wurtzite Al0.67Sc0.33N(0001) film sandwiched between two Al(111) electrodes under short-circuit boundary conditions, 16 cation planes thick, ordered alloy with zigzag chains of the rarer cation, fcc Al strained to fit the film, abrupt single-domain model by r²SCAN+rVV10 (remark: the same calculation in HSE06 missed its lab check; an electrode reconstructed) => electron injection barrier at the electrode from which the polarization points away 0.91 eV, Φ_n (P pointing toward the interface) 1.11 eV, hole barrier height for polarization directed away from the interface 2.41 eV, hole SBH at the interface on the head side of the polarization vector 2.20 eV
tetragonal-phase (P4mm) BaTiO3(001) with SrO-terminated SrRuO3(001) top and bottom contacts shorted together, 17 cation planes thick, ending in TiO2, at -3% biaxial strain, cubic perovskite SrRuO3 strained to fit the film, abrupt single-domain model by RPBE on r²SCAN+rVV10 geometries (remark: the same calculation in HSE06 missed its lab check; sensitive to spin; carriers spilled into the film in r2SCAN+rVV10, so barriers and fields reflect a pinned band edge, not the interface) => electron injection barrier at the electrode from which the polarization points away 1.17 eV, Φ_n (P pointing toward the interface) -0.16 eV, hole barrier height for polarization directed away from the interface 0.79 eV, hole SBH at the interface on the head side of the polarization vector 2.11 eV